wurtzite GaN with La on 8.33% of the cation sites, stress-free, one quasi-random Ga44La4N48 cell
functional: PBEsol
remark: not checked against measurements
a lattice parameter: 3.253 Å
unit-cell dimension along the c axis: 5.254 Å

wurtzite GaN with 8.33% Mg on the cation sublattice and 8.33% O on the anion sublattice, relaxed lattice parameters and positions (zero stress), one Ga<sub>44</sub>Mg<sub>4</sub>N<sub>44</sub>O<sub>4</sub> SQS, no configurational averaging
functional: r²SCAN
remark: not checked against measurements
a lattice parameter: 3.195 Å
unit-cell dimension along the c axis: 5.190 Å

NiAs-type IrSn
functional: r²SCAN
unit-cell parameter a: 3.9899 Å
length of lattice vector c: 5.6338 Å
measured: a = 3.988, c = 5.567 Å (NiAs type, 298 K)

wurtzite Al<sub>0.583</sub>Ga<sub>0.417</sub>N, 180° domain wall, (21-30) wall plane, kinked IDB*, kink spacing 2½ cells, migrating by kink motion, single random configuration of 216 sites
functional: r2SCAN+rVV10
single-domain lattice parameter a: 3.132 Å
unit-cell parameter c in the single-domain state: 5.066 Å

GaN (wurtzite), Sr content 25% and Zr content 25% of cation sites, relaxed lattice parameters and positions (zero stress), one Ga<sub>24</sub>Sr<sub>12</sub>Zr<sub>12</sub>N<sub>48</sub> SQS, no configurational averaging
functional: r2SCAN+rVV10
remark: not checked against measurements
a lattice parameter: 3.504 Å
unit-cell dimension along the c axis: 5.367 Å

RP Ba<sub>4</sub>Sn<sub>3</sub>O<sub>10</sub>, I4/mmm, fully optimized at zero pressure, axes referred to the Ruddlesden-Popper aristotype, a ≤ b
functional: r2SCAN+rVV10
unit cell parameter a: 4.131 Å
unit-cell dimension b: 4.131 Å
length of lattice vector c: 29.745 Å
unit-cell volume per formula unit (V/Z): 253.81 Å^3

wurtzite Al<sub>0.67</sub>Sc<sub>0.33</sub>N with carbon and oxygen impurities occupying 2.08% and 2.08% of the anion sublattice, respectively, relaxed lattice parameters and positions (zero stress), one Al<sub>32</sub>Sc<sub>16</sub>CN<sub>46</sub>O SQS, no configurational averaging
functional: r²SCAN
remark: not checked against measurements
a lattice parameter: 3.270 Å
unit-cell dimension along the c axis: 4.998 Å

TaMoN (P4/nmm, #129)
functional: PBEsol
remark: the lattice has imaginary phonons at 295 K in one or more functionals
unit-cell parameter a: 3.0664 Å
length of lattice vector c: 7.7472 Å
measured: a = 3.081, c = 7.8 Å (Z phase, filled θ-CuTi type)

perovskite SrTiO<sub>3</sub> with 1 Ti replaced by Zr in a supercell of 8 formula units, stress-free, space group R3, pseudocubic axes a ≤ b ≤ c
functional: PBEsol
remark: not checked against measurements
unit cell parameter a: 3.923 Å
unit-cell dimension b: 3.923 Å
length of lattice vector c: 3.923 Å
unit-cell volume per formula unit (V/Z): 60.37 Å^3
average M–X–M angle between connected octahedra: 166.5 deg
maximum deviation of the cell angles from 90°: 0.1 deg

(Zn, Si) co-doped layered hexagonal AlN with 8.33% Zn and 8.33% Si on the cation sites, layers held flat, in-plane cell vectors of the wurtzite phase's (0001) plane scaled by 0% biaxial strain, one special quasi-random Al<sub>40</sub>Zn<sub>4</sub>Si<sub>4</sub>N<sub>48</sub> cell
functional: PBEsol
remark: not checked against measurements
a lattice parameter: 3.109 Å
unit-cell dimension along the c axis: 4.468 Å

wurtzite AlN with Mg on 25% of the cation sites and Ta on 12.5% of the cation sites, (0001) film at -3% biaxial strain, one quasi-random Al30Mg12Ta6N48 cell
functional: LDA
remark: not checked against measurements
a lattice parameter: 3.105 Å
unit-cell dimension along the c axis: 5.145 Å

Al<sub>0.83</sub>Sc<sub>0.17</sub>N with 12.5% cation-site Y doping in the layered-hexagonal (h-BN-type) phase, layers held planar, relaxed lattice parameters and positions (zero stress), one Al<sub>34</sub>Sc<sub>8</sub>Y<sub>6</sub>N<sub>48</sub> SQS, no configurational averaging
functional: r²SCAN
remark: not checked against measurements
a lattice parameter: 3.452 Å
unit-cell dimension along the c axis: 4.362 Å